DFT (r2SCAN) run on Sr2In3Al (space group P3m1) finished: volume = 28.7 Å³/atom
DFT (r2SCAN) run on Pd5CuAg2 (space group I4/mmm, no. 139) (remark: elastically unstable) finished: D_calc = 11.1 g/cm3